Calculated properties

P42/nmc tetragonal ZrO2 containing 37.5% titanium on the metal sites, stress-free, one quasi-random Zr20Ti12O64 cell | r2SCAN+rVV10 (remark: this method missed its lab check; the tetragonal cell is distorted, and is tetragonal only on average) | energy relative to the monoclinic phase: 25.2 meV per formula unit
P42/nmc tetragonal Hf0.5Zr0.5O2 containing 18.8% silicon on the metal sites, stress-free, one quasi-random Hf13Zr13Si6O64 cell | DFT-LDA (remark: the same calculation in r2SCAN+rVV10 missed its lab check; the monoclinic phase is strongly distorted; the tetragonal cell is distorted, and is tetragonal only on average) | energy relative to the monoclinic phase: -34.9 meV per formula unit
antipolar orthorhombic (Pbca) ZrO2 with Si on 12.5% of the cation sites, with the dopants clustered on neighbouring sites, stress-free, Zr28Si4O64 cell | HSE06 on r2SCAN+rVV10 geometries (remark: not checked against measurements; the monoclinic phase is strongly distorted) | energy relative to the monoclinic phase: 120.3 meV per formula unit
antipolar orthorhombic (Pbca) ZrO2 doped with 12.5 cat.% C, stress-free, one quasi-random Zr28C4O64 cell | r2SCAN+rVV10 (remark: not checked against measurements) | energy relative to the monoclinic phase: 48.4 meV per formula unit
Nd-doped, O-deficient tetragonal ZrO2 (P42/nmc) with Nd on 18.8% of cation sites and compensating vacancies on 4.69% of O sites, stress-free, one quasi-random Zr26Nd6O61 cell | HSE06 on r2SCAN+rVV10 geometries (remark: the same calculation in r2SCAN+rVV10 missed its lab check; the tetragonal cell is distorted, and is tetragonal only on average; nearer to cubic than to tetragonal) | energy relative to the monoclinic phase: -68.3 meV per formula unit
P42/nmc tetragonal ZrO2 containing 25% germanium on the metal sites, stress-free, one quasi-random Zr24Ge8O64 cell | r²SCAN (remark: the same calculation in r2SCAN+rVV10 missed its lab check; the monoclinic phase is strongly distorted; the tetragonal cell is distorted, and is tetragonal only on average) | energy relative to the monoclinic phase: -6.2 meV per formula unit
antipolar orthorhombic (Pbca) Hf0.5Zr0.5O2 doped with 25 cat.% Ge, stress-free, one quasi-random Hf12Zr12Ge8O64 cell | r²SCAN (remark: not checked against measurements; the monoclinic phase is strongly distorted) | energy relative to the monoclinic phase: 141.8 meV per formula unit
non-polar orthorhombic (Pbcn) HfO2 with Ti on 37.5% of the cation sites, stress-free, one quasi-random Hf20Ti12O64 cell | r2SCAN+rVV10 (remark: not checked against measurements) | energy relative to the monoclinic phase: 26.5 meV per formula unit
tetragonal (P42/nmc) HfO2 with Si on 18.8% of the cation sites, stress-free, one quasi-random Hf26Si6O64 cell | r2SCAN+rVV10 (remark: this method missed its lab check; the monoclinic phase is strongly distorted; the tetragonal cell is distorted, and is tetragonal only on average) | energy relative to the monoclinic phase: -34.7 meV per formula unit
ZrO2:La (tetragonal P42/nmc, 12.5 cat.% La, compensating V_O at 3.12% of O sites, dopants sequentially filling adjacent cation planes ⊥ polar-phase c axis), stress-free, Zr28La4O62 cell | r2SCAN+rVV10 (remark: this method missed its lab check; the tetragonal cell is distorted, and is tetragonal only on average) | energy relative to the monoclinic phase: -50.5 meV per formula unit
Hf0.5Zr0.5O2 in the orthorhombic Pbcn structure with 37.5% Ti substitution on the cation sublattice, stress-free, one quasi-random Ti12Hf10Zr10O64 cell | r2SCAN+rVV10 (remark: not checked against measurements) | energy relative to the monoclinic phase: 33.8 meV per formula unit
P42/nmc tetragonal HfO2 containing 37.5% tin on the metal sites, stress-free, one quasi-random Hf20Sn12O64 cell | HSE06 on r2SCAN+rVV10 geometries (remark: the same calculation in r2SCAN+rVV10 missed its lab check; the monoclinic phase is strongly distorted; the tetragonal cell is distorted, and is tetragonal only on average) | energy relative to the monoclinic phase: 95.2 meV per formula unit
12.5 cat.% Si-doped tetragonal HfO2 (P42/nmc), dopants filling adjacent cation planes in turn normal to the polar-phase b axis, stress-free, Hf28Si4O64 cell | DFT-LDA (remark: the same calculation in r2SCAN+rVV10 missed its lab check; the monoclinic phase is strongly distorted) | energy relative to the monoclinic phase: -11.0 meV per formula unit